Within PBEsol on r2SCAN+rVV10 geometries, an antipolar Pbca HfO2 (001) slab in vacuum (6 cation layers) (indexed on a 10.0 × 5.2 × 5.0 Å cell, at -1.5% biaxial strain, bare) (remark: not checked against measurements; it may have no barrier to the lower form; only metastable) is found to have a surface energy γ (mean of both faces, relative to the equally strained crystal) of 1.81 J m⁻², a ΔE vs. unstrained bulk m-phase (P21/c) of 542.1 meV per cation and a magnitude of the vacuum potential step across the slab of 0.00 eV. The V(Y)–N(i) center in YAl2 [Fd-3m] was studied in PBEsol (remark: not checked against measurements), where its relative formation energy of N (most stable site = 0) under extreme Al-rich conditions, at which a native defect forms at no energy cost equals 0.86 eV, its relative formation energy of N (most stable site = 0) under extreme Y-rich conditions, at which a native defect forms at no energy cost equals 3.25 eV and its E_f − E_f,min for N sites at mid-range chemical potentials equals 2.06 eV.